Simulation summary

With r²SCAN on r²SCAN+rVV10 geometries, we obtain for intact adsorbed CoCp2 on bare Co(0001) (coverage 1.19 per nm²) (remark: partly dissociated, with a bond stretched by over 18%; at best metastable, as a reacted form is lower) an adsorbate-modified work function of 3.62 eV.